MgO [Fm-3m], Na on Mg's site next to Na on Mg's site, charge -1, spin 1/2, about C2v symmetry, nucleus: Mg with 6 O at 2.07 to 2.19 Å, 4.49 Å from the atom with the most spin, mean of 2 alike by r²SCAN on HSE06 geometries (remark: HSE06, which gave the structure, may spread the hole too far) => ²⁵Mg quadrupolar coupling constant C_Q 3.27 MHz, atomic spin population (Voronoi partitioning) 0.001 electrons
diamond (C), pair made of substitutional beryllium and substitutional magnesium (BeC–MgC), charge +1, spin 1/2, about Cs symmetry, nucleus: Mg with 1 Be at 1.91 Å and 8 C at 2.02 to 2.58 Å, part of the defect, 2.02 Å from the atom with the most spin by r²SCAN on HSE06 geometries => ²⁵Mg quadrupolar coupling constant C_Q -17.2 MHz, atomic spin population (Voronoi partitioning) 0.050 electrons
c-BN, pair made of magnesium replacing boron and an interstitial hydrogen atom (Mg_B–Hᵢ), charge -1, spin 1/2, about C3v symmetry, nucleus: Mg with 1 H at 1.67 Å and 4 N at 1.80 to 1.85 Å, part of the defect, 1.67 Å from the atom with the most spin by DFT-HSE06 (remark: this charge is never the stable one) => ²⁵Mg quadrupolar coupling constant C_Q -11.3 MHz, quadrupolar asymmetry parameter η_Q 0.00, atomic spin population (Voronoi partitioning) 0.015 electrons, PAW-sphere s spin population of the atom -0.001 electrons, N_p↑ − N_p↓ in the atom's PAW sphere 0.004 electrons, d-projected spin magnetization within the atom's PAW sphere 0.015 electrons
InGaZnO4 [P2/m], Mg on Zn's site next to W on In's site, Ga and Zn ordered in rows, charge +2, spin 1/2, on the In site with 6 O at a mean 2.19 Å, about C1 symmetry, nucleus: Mg with 5 O at 1.95 to 2.18 Å, part of the defect, 3.6 Å from the atom with the most spin by r²SCAN on HSE06 geometries (remark: sensitive to the k-mesh) => ²⁵Mg quadrupolar coupling constant C_Q 6.16 MHz, atomic spin population (Voronoi partitioning) 0.000 electrons
theta-Al2O3 [C2/m], Mg on Al's site next to a vacancy of Al, charge -1, spin 3/2, on the Al site with 4 O at a mean 1.77 Å and the Al site with 6 O at a mean 1.93 Å, about Cs symmetry, nucleus: Mg with 6 O at 1.99 to 2.15 Å, part of the defect, 3.56 Å from the atom with the most spin by r²SCAN on HSE06 geometries (remark: the ground state is unsure) => ²⁵Mg quadrupolar coupling constant C_Q -4.58 MHz, atomic spin population (Voronoi partitioning) -0.001 electrons
wurtzite AlN, pair made of magnesium replacing aluminum and scandium replacing aluminum (MgAl–ScAl), charge 0, spin 1/2, about Cs symmetry, nucleus: Mg with 4 N at 1.99 to 2.21 Å, part of the defect, 2.21 Å from the atom with the most spin by DFT-HSE06 => ²⁵Mg quadrupolar coupling constant C_Q 21.1 MHz, quadrupolar asymmetry parameter η_Q 0.06, atomic spin population (Voronoi partitioning) 0.021 electrons, PAW-sphere s spin population of the atom -0.004 electrons, N_p↑ − N_p↓ in the atom's PAW sphere 0.006 electrons, d-projected spin magnetization within the atom's PAW sphere 0.005 electrons
polar orthorhombic HfO₂ [Pca2₁], pair made of magnesium replacing hafnium and tantalum replacing hafnium (MgHf–TaHf), charge 0, spin 1/2, about C1 symmetry, nucleus: Mg with 7 O at 2.10 to 2.44 Å, part of the defect, 2.1 Å from the atom with the most spin by PBEsol on HSE06 geometries (remark: this charge is never the stable one; the electron may be partly the host's own) => ²⁵Mg quadrupolar coupling constant C_Q 8.37 MHz, atomic spin population (Voronoi partitioning) -0.004 electrons
4H-SiC [P6₃mc], pair made of arsenic replacing silicon and magnesium replacing silicon (AsSi–MgSi), 4H polytype, charge 0, spin 1/2, on the quasi-cubic site of Si and the quasi-cubic site of Si, about C1 symmetry, nucleus: Mg with 4 C at 2.06 to 2.17 Å, part of the defect, 2.17 Å from the atom with the most spin by PBEsol on HSE06 geometries => ²⁵Mg quadrupolar coupling constant C_Q 11.9 MHz, atomic spin population (Voronoi partitioning) 0.045 electrons
beta-Si₃N₄, pair made of magnesium replacing silicon and a silicon antisite on the nitrogen site (MgSi–SiN), charge 0, spin 1/2, on the N site with 3 Si at a mean 1.73 Å, about Cs symmetry, nucleus: Mg with 3 N at 2.12 to 2.18 Å and 1 Si at 2.45 Å, part of the defect, 2.53 Å from the atom with the most spin by DFT-HSE06 => ²⁵Mg quadrupolar coupling constant C_Q -17.1 MHz, quadrupolar asymmetry parameter η_Q 0.76, atomic spin population (Voronoi partitioning) 0.133 electrons, PAW-sphere s spin population of the atom -0.001 electrons, N_p↑ − N_p↓ in the atom's PAW sphere 0.021 electrons, d-projected spin magnetization within the atom's PAW sphere 0.013 electrons
bixbyite In₂O₃, pair made of magnesium replacing indium and molybdenum replacing indium (MgIn–MoIn), charge +1, spin 1/2, on the In site with 6 O at a mean 2.18 Å and the In site with 6 O at a mean 2.19 Å, about C1 symmetry, nucleus: Mg with 5 O at 2.04 to 2.18 Å, part of the defect, 3.45 Å from the atom with the most spin by DD-PBE0 on HSE06 geometries => ²⁵Mg quadrupolar coupling constant C_Q 8.24 MHz, atomic spin population (Voronoi partitioning) 0.001 electrons